Computed values

## KNbO3 (space group P4mm), Eu substituting for K, 16.7% Eu
HSE06 hybrid DFT results
remark: doubtful
net spin magnetization integrated over the cell: 6.75 μB
maximum local spin moment: 6.848 μB

## ordered Hf0.375Zr0.625N (space group R-3m, #166), carbon at the nitrogen position (next to 3 Hf and 3 Zr), 1 in 16
r2SCAN+SOC results
remark: doubtful: it includes the strain energy of another functional's geometry
substitutional energy: 1.23 eV